DFT results

formula; symmetry; case; theory; remark; result
hexagonal close-packed Al; -; (10-10) facet, 4.9 Å thick film; WC; -; mean density of states in a window of roughly ±0.4 eV centred on E_F 0.480 states/eV per atom
ordered TiS0.5Se1.5; #156; -; DFT (LDA); -; mean density of states in a window of roughly ±0.4 eV centred on E_F 0.317 states/eV per atom
In3AsSb2; #164; Se incorporated on the As sublattice (SeAs), substitution level 1/4; DFT-PBEsol; doubtful; mean density of states in a window of roughly ±0.4 eV centred on E_F 0.454 states/eV per atom
ordered Zr0.5Ti0.5Si2; #22; In incorporated on the Si sublattice (InSi) (next to 9 Si, 2 Ti and 3 Zr), substitution level 1/24; DFT-PBE; -; mean density of states in a window of roughly ±0.4 eV centred on E_F 0.380 states/eV per atom
NbWS3Se; P3m1; neutral Se-on-S antisite (site 1 of 3), 24-atom cell; optB88-vdW; -; mean density of states in a window of roughly ±0.4 eV centred on E_F 0.377 states/eV per atom
Pt2CuAl; P4/mmm; neutral Cu vacancy, 32-atom cell; DFT-r2SCAN; -; mean density of states in a window of roughly ±0.4 eV centred on E_F 0.261 states/eV per atom
Al6Ag; #12; neutral Ag on the Al site (AgAl) (next to 2 Ag and 10 Al), supercell of 28 atoms; DFT-PBEsol; -; mean density of states in a window of roughly ±0.4 eV centred on E_F 0.411 states/eV per atom
PtNi2; P-3m1; -; DFT (LDA); -; "mean density of states in a window of roughly ±0.4 eV centred on E_F 1.495 states/eV per atom; spin polarization around the Fermi energy -58.87 %; highest spin moment of any atom 0.739 μB"
ZrRuNiSi2; F222; -; DFT-PBE; -; mean density of states in a window of roughly ±0.4 eV centred on E_F 0.502 states/eV per atom
Ag3AsS4; #215; Bi incorporated on the As sublattice (BiAs), substitution level 1/4; DFT (LDA); doubtful; mean density of states in a window of roughly ±0.4 eV centred on E_F 0.302 states/eV per atom
Bi2AgIrLu2; #160; neutral Lu on the Ag site (LuAg), supercell of 24 atoms; DFT-PBE; doubtful: the average over energy may be far from the value at the Fermi level itself, and can even change the other way; mean density of states in a window of roughly ±0.4 eV centred on E_F 0.274 states/eV per atom
Al4Hf3C6; R-3m; Sn substituting for Al (site 1 of 2), 6.25% Sn; DFT-PBE; -; mean density of states in a window of roughly ±0.4 eV centred on E_F 0.126 states/eV per atom
VMoS2Se2; #156; neutral vacant Mo site (Va_Mo), supercell of 24 atoms; rev-vdW-DF2; -; "mean density of states in a window of roughly ±0.4 eV centred on E_F 0.608 states/eV per atom; spin polarization around the Fermi energy -6.09 %; total magnetic moment per cell 2.86 μB; highest spin moment of any atom 0.668 μB"
VZrN2; #164; neutral vacant Zr site (Va_Zr), (0001) biaxial strain ε = -4.5% (indexed on the ordered crystal's axes), 36 atoms per cell; DFT (LDA); -; mean density of states in a window of roughly ±0.4 eV centred on E_F 0.528 states/eV per atom
Sn2Ge3; Cm; Sb substituting for Ge (site 5 of 6), 5.56% Sb; DFT-PBEsol; -; mean density of states in a window of roughly ±0.4 eV centred on E_F 0.131 states/eV per atom
GaIn2As2Sb; #156; -; DFT-r2SCAN; -; mean density of states in a window of roughly ±0.4 eV centred on E_F 0.059 states/eV per atom
W; -; -; MS2; -; mean density of states in a window of roughly ±0.4 eV centred on E_F 0.454 states/eV per atom
AlFeLuO4; #8; -; AM05; doubtful; "mean density of states in a window of roughly ±0.4 eV centred on E_F 0.388 states/eV per atom; spin polarization around the Fermi energy -99.77 %"
R8 Ge; -; substitutional P atom (PGe) (site 2 of 2), substitution level 1/32; DFT-PBE; -; mean density of states in a window of roughly ±0.4 eV centred on E_F 0.194 states/eV per atom
NiCo2Si6; #164; -; RPBE; -; mean density of states in a window of roughly ±0.4 eV centred on E_F 0.241 states/eV per atom
SnIn2Ag4Sb; #25; neutral Sb on the Sn site (SbSn), supercell of 32 atoms; DFT-PBE; -; mean density of states in a window of roughly ±0.4 eV centred on E_F 0.369 states/eV per atom
beta-WP2; -; neutral vacant P site (VP) (5-fold site), supercell of 36 atoms; DFT-PBE; -; mean density of states in a window of roughly ±0.4 eV centred on E_F 0.335 states/eV per atom
TlCu2Te2; #139; Ni incorporated on the Cu sublattice (NiCu), dopant: Ni, 25%; DFT-r2SCAN; -; mean density of states in a window of roughly ±0.4 eV centred on E_F 0.471 states/eV per atom
Cr2Nb2CN; #99; -; DFT (LDA); -; mean density of states in a window of roughly ±0.4 eV centred on E_F 0.450 states/eV per atom
ordered W0.5Mo0.5N; #156; -; DFT-PBEsol; -; mean density of states in a window of roughly ±0.4 eV centred on E_F 0.391 states/eV per atom
NbZrO4; #115; -; rSCAN; doubtful; mean density of states in a window of roughly ±0.4 eV centred on E_F 0.500 states/eV per atom
Si3CGe2; I-4m2; -; DFT-PBEsol; -; mean density of states in a window of roughly ±0.4 eV centred on E_F 0.135 states/eV per atom
Si2CGe; #25; neutral C on the Si site (CSi) (next to 2 Ge and 2 Si), supercell of 32 atoms; GFN1-xTB (tight binding); -; mean density of states in a window of roughly ±0.4 eV centred on E_F 0.104 states/eV per atom
GaInNAs; #156; Si incorporated on the In sublattice (SiIn), substitution level 1/9; r2SCAN+rVV10; -; mean density of states in a window of roughly ±0.4 eV centred on E_F 0.230 states/eV per atom
TaWMo2Se8; Pmm2; neutral Mo interstitial, 24-atom cell; DFT (LDA); doubtful; mean density of states in a window of roughly ±0.4 eV centred on E_F 0.486 states/eV per atom
Sn2Re2AsS7; P3m1; close pair; DFT-r2SCAN; -; mean density of states in a window of roughly ±0.4 eV centred on E_F 0.260 states/eV per atom
Hf3Ti2N5; Immm; -; DFT-PBEsol; -; mean density of states in a window of roughly ±0.4 eV centred on E_F 0.406 states/eV per atom